cubic perovskite BaMoO3 [Pm-3m], uniaxial [001] strain of -1% by DFT (r2SCAN) => average volume per atom 13 Å3/atom
Mg2Zn3Se5 [R3m] by r2SCAN+D3(BJ) => calculated energy gap 2.2 eV